Calculated properties

Cr2O3F (Imma) by r²SCAN+U -> field gradient Vzz (F) -10.8 ×10²¹ V/m², field gradient's asymmetry (F) 0.23
Zr3Ti3Ga2Si (P-62m) by r2SCAN meta-GGA -> field gradient Vzz (Si) -0.91 ×10²¹ V/m², field gradient's asymmetry (Si) 0.05